Simulation summary

Task: estimate the RPBE//rev-vdW-DF2 result for SiHN(CH3)2/C49-TiSi2(021) (Si-terminated, a < c < b) (remark: the same calculation in rev-vdW-DF2 missed its lab check).
Answer: formation energy ΔEf with respect to gaseous CH4, NH3, SiH4 and H2 1.82 eV

Q: What does RPBE give for a ruthenium interstitial in hexagonal Ru [P63/mmc] ((Ru-Ru)_Ru split interstitial, lowest-energy form found) (remark: not checked against measurements)?
A: The defect formation energy, ΔEf is 7.59 eV.

Q: What does DD-PBE0 give for one added water molecule (whole or as two hydroxyls) in amorphous InGaZnO4 (cooled at 270 K/ps) (at a site beside a void where it rests at charge 0 as two hydroxyls, with O bonded to Ga at 1.91 Å, In at 2.22 Å, Zn at 2.35 Å, and O bonded to Zn at 2.00 Å, Zn at 2.06 Å, In at 2.25 Å, Fermi level at the conduction band minimum, against water vapour) (remark: a learned potential made the glass; not checked against measurements, and a related check on crystals missed; without dispersion; one site in one model; includes a lasting rearrangement of the glass)?
A: The E_form, charge state 0 is -1.47 eV.

Q: What does rev-vdW-DF2 give for CHCHCCH adsorbed on Rh(111) (remark: this method missed its lab check)?
A: The E_form using CH4 gas and H2 gas as references is 3.82 eV.

Task: estimate the RPBE//rev-vdW-DF2 result for SiF3 on Ir(211) (remark: the same calculation in rev-vdW-DF2 missed its lab check).
Answer: formation energy (gas-phase references: HF, SiH4, H2) -4.38 eV

Task: estimate the RPBE//rev-vdW-DF2 result for Mo(CH3NCH2)(N(CH3)2)3 adsorbed on Mo(110) precovered with 14.3 Si per nm² (slab area 1.75 × 10⁻¹⁴ cm² per cell) (remark: the same calculation in rev-vdW-DF2 missed its lab check on clean surfaces; an adsorbed state may be short-lived).
Answer: E_f (vs. Mo(s), CH4(g), NH3(g), H2(g)) 11.28 eV and coverage-induced change in adsorption energy from the clean surface (positive if weaker) 1.36 eV